Calculated properties

DFT (r2SCAN) run on HoIr3B2 [P6/mmm] (remark: metallic, and in good metals electrons carry most of the heat) finished: κe (Wiedemann–Franz, 300 K) = 14 W/(m K), bulk-to-shear modulus ratio = 1.97, vl = 5.31 km s⁻¹, shear sound velocity = 2.92 km s⁻¹, mean sound velocity vm = 3.26 km s⁻¹, T_Debye = 409 K, glass limit of κ_lat = 1.1 W/(m K)
DFT (r2SCAN) run on Ce3Rh4Si4 [Immm] finished: average Bader charge of Ce = 1.56 e, average Bader charge of Rh = -1.13 e, average Bader charge of Si = -0.04 e
DFT (r2SCAN) run on Ba2MgPt4Zn3 [P-4m2] finished: CIE L* = 78, a* value = 5, CIE 1976 b* coordinate = 10, chroma C* = 11
DFT (r2SCAN) run on Sc6AuC4 [Cmcm] finished: ρλ product along the least favorable axis = 112 ×10⁻¹⁶ Ω m²
DFT (r2SCAN) run on Sr2Zn5Sn3 [P4mm] finished: DOS at the Fermi level = 0.25 per eV per atom
r²SCAN+rVV10 shifted to the HSE06 gap run on K2SnP2 [Ibam] finished: na(589 nm) = 2.52, real part of the refractive index for E ∥ b at 589 nm = 2.55, refractive index along the c axis at 589 nm = 2.89
DFT (r2SCAN) run on Ba3Ta6Si4O26 [P-62m] finished: Ba 5p electron count per atom (filled states) = 5.9, DOS-weighted average of E − E_VBM over occupied Ba 5p states = -10.37 eV, Ta 5d electron count per atom (filled states) = 2.3, DOS-weighted average of E − E_VBM over occupied Ta 5d states = -3.64 eV, Si 3p electron count per atom (filled states) = 0.9, DOS-weighted average of E − E_VBM over occupied Si 3p states = -4.46 eV
DFT (r2SCAN) run on LaPtCuSn2 [P21/m] finished: ħω_p = 4.90 eV, Fermi-surface rms average of vF = 7.16 ×10⁵ m/s, ρ·λ = 15.3 ×10⁻¹⁶ Ω m², minimum plasma energy ħω_p = 3.90 eV, largest intraband plasma frequency = 5.39 eV, ρλ along the most favorable axis = 12.8 ×10⁻¹⁶ Ω m²